## decomposition of MoF$_{5}$* to MoF$_{4}$* + F* over silicon-terminated Mo$_{3}$Si(110) with preadsorbed molybdenum (17.7 atoms/nm²), slab area 1.35 × 10⁻¹⁴ cm² per cell
r2SCAN+rVV10//rev-vdW-DF2 results
remark: the same calculation in rev-vdW-DF2 missed its lab check on clean surfaces' barriers; the clean surface's value is doubtful; further bonds break past the saddle
energy of the transition state less that on the clean surface, both relative to the gas: -3.52 eV

## HfN in Fm-3m, Sn migration by the interstitial mechanism
optB86b-vdW on r2SCAN geometries results
remark: not checked against measurements
migration barrier (in all three dimensions): 3.19 eV
solution energy at the highest saddle (against bulk Sn): 16.16 eV
energy of the true interstitial above the lowest form, where it takes a host atom's site: 2.84 eV
migration barrier as a true interstitial, never resting on a host atom's site: 0.42 eV

## Co on W's site beside an adatom of H in free-standing monolayer 2H-WSe2
rev-vdW-DF2 results
most stable charge with Fermi level in mid gap: 0.00 e

## an In dangling bond (backed by two P and one O) with added Cl near the interface of Al2O3 on In-terminated InP(001), 0.3 Å into the InP from interface 2, the lower cation-terminated (001) face of InP against Al2O3
HSE06 hybrid DFT results
remark: one site in one model; shallow levels aren't counted; a lower structure may be missing; the passivant also bonds to other atoms
stable charge across the gap of InP: 0.00 e